First-principles data

- amorphous SiO$_2$ with 4.1×10¹⁴ OH/cm², reaction O-H* + Mo(C6H6)2 → O-Mo(C6H6)(C6H6·H)* at a full inhibitor layer of bis(dimethylamino)dimethylsilane (bound by SiMe2(NMe2)2 + H* → SiC4H12N* + C2H7N; 2.1 per nm²), less one molecule per cell,, 1.45 nm² supercell, gas pressure 10 Pa: transition-state theory on rev-vdW-DF2//r2SCAN+rVV10 (remark: not checked against measurements; a spectator ligand has slipped on or left its metal; a structure isn't fully relaxed; one patch of a glass that a learned potential made; the product can fall back, so it assumes a further step that takes 1 s; the reference layer relaxed to a lower form; the slab has a lower form; with estimated vibrations) log10 of the net rate per site in s⁻¹ at 150 °C, ignoring competing reactions -15.9, log10 of the net rate per site in s⁻¹ at 250 °C, ignoring competing reactions -13.1, log10 of the net rate per site in s⁻¹ at 350 °C, ignoring competing reactions -12.5
- amorphous Al$_2$O$_3$ with 7.2×10¹⁴ OH/cm², reaction [C5H9O2]* + MoCl5 → Cl* + [C5H9O2]MoCl4 at a full inhibitor layer of pivalic acid (bound by tBuCOOH + OH* → C5H9O2* + H2O; 3.6 per nm²), less one molecule per cell,, 1.11 nm² supercell, gas pressure 10 Pa: transition-state theory on HSE06-D3(BJ)//r2SCAN+rVV10 (remark: not checked against measurements; from a constrained structure, not a true saddle; one patch of a glass that a learned potential made; the slab has a lower form; with estimated vibrations) log10 of the net rate per site in s⁻¹ at 250 °C, ignoring competing reactions -7.7, log10 of the net rate per site in s⁻¹ at 400 °C, ignoring competing reactions -6.5, log10 of the net rate per site in s⁻¹ at 550 °C, ignoring competing reactions -5.8
- amorphous Ta$_2$O$_5$ with 4.7×10¹⁴ OH/cm², reaction C2H3O2* + H2O → AcOH + OH* at a full inhibitor layer of acetic acid (bound by AcOH + OH* → C2H3O2* + H2O; 3.9 per nm²), 1.27 nm² supercell, gas pressure 10 Pa: transition-state theory on rev-vdW-DF2//r2SCAN+rVV10 (remark: r2SCAN+rVV10 missed its lab check on layers' densities and losses; includes a rearrangement of the surface; one patch of a glass that a learned potential made; the loss may only thin the layer; the reference surface relaxed to a lower form; the slab has a lower form) log10 of the net rate per site in s⁻¹ at 150 °C, ignoring competing reactions -0.5, log10 of the net rate per site in s⁻¹ at 250 °C, ignoring competing reactions 0.5, log10 of the net rate per site in s⁻¹ at 350 °C, ignoring competing reactions 1.2, log10 of the net rate per site in s⁻¹ at 450 °C, ignoring competing reactions 1.7
- 2×1-reconstructed Si(100) with both atoms of each dimer terminated by one H apiece, reaction Si-H* + HfCl4 → Si-Cl* + HfHCl3 at a full inhibitor layer of butylphosphonic acid (bound by BuPO3H2 + H* → PC4H10O3* + H2; 5.1 per nm²), less one molecule per cell,, 1.18 nm² supercell, gas pressure 10 Pa: transition-state theory on HSE06-D3(BJ)//r2SCAN+rVV10 (remark: not checked against measurements; with estimated vibrations) log10 of the net rate per site in s⁻¹ at 150 °C, ignoring competing reactions -9.0, log10 of the net rate per site in s⁻¹ at 250 °C, ignoring competing reactions -6.7, log10 of the net rate per site in s⁻¹ at 350 °C, ignoring competing reactions -5.6